rev-vdW-DF2 predicts that the band of the Si-Cl stretch of Cl bonded to Si (one mode per cell) at the reacting site after the step SiH3Cl(g) → SiH2Cl* + H* (at the two atoms of one dimer (bare Si and bare Si)) on clean, 2×1-reconstructed (001) face of silicon (2.4 nm² surface cell) (remark: the product may have lower forms) has an average length of the bonds undergoing the stretching vibration of 2.094 Å.
rev-vdW-DF2 predicts that the band of the O-H stretch of OH bonded to Hf and Si (one mode per cell) at the reacting site before the step Hf-O-H* + HfCl4 → Hf-O-HfCl3* + HCl (earlier: HfCl4 binds at O-H and loses Cl as HCl, then H2O replaces the grafted group's Cl with OH, releasing HCl (three times)) on (101)-oriented alpha-cristobalite SiO2 with 4.9 Q3 Si-OH surface sites per nm² (1.6 nm² surface cell) has an average length of the bonds undergoing the stretching vibration of 0.979 Å.